| Crystal | Space group | Method | Result |
|---|---|---|---|
| matlockite-type CaIF | No. 129 | r²SCAN shifted to the HSE06 gap + SOC | energy at which direct absorption first reaches 1 per micrometre 5.18 eV; calculated absorption edge offset above E_g 0.16 eV; energy at which direct absorption first reaches 10 per micrometre 5.60 eV; 589 nm absorption coefficient due to k-conserving transitions 0.00 per μm; ideal solar conversion efficiency of a 0.5 micron thick PV cell without phonon-assisted absorption 0.0 % |
| Nb5Si2As | No. 140 | r2SCAN | incompressibility 201 GPa |
| Ca2ZnSn2 | No. 12 | r2SCAN | stiffness matrix element C11 81.4 GPa; stiffness matrix element C12 30.5 GPa; stiffness matrix element C13 24.7 GPa; stiffness matrix element C22 85.6 GPa; stiffness matrix element C23 24.9 GPa; stiffness matrix element C33 92.4 GPa |
| Rb9Au3O2 | No. 164 | r2SCAN | imaginary part of the dielectric constant due to interband transitions at 3 eV 1.3; imaginary part of the dielectric constant due to interband transitions at 5 eV 4.7 |
| Cu2Fe3V(PO4)6 | P1 | r²SCAN+U | calculated band-gap energy 1.38 eV |
| Sr6P3S | No. 14 | r²SCAN+rVV10 | density of electronic states at ε_F 0.22 per eV per atom |
| BaCuNpSe3 | No. 11 | r²SCAN+rVV10 | Bader partial charge averaged over Ba sites 1.45 e; Bader partial charge averaged over Cu sites 0.30 e; Bader partial charge averaged over Np sites 1.75 e; Bader partial charge averaged over Se sites -1.17 e |
| Sr8MnFe7O24 | Pm-3m | r²SCAN+U | Fe–O nearest-neighbor distance 1.90 Å; Mn–O nearest-neighbor distance 1.92 Å; Sr–O nearest-neighbor distance 2.71 Å |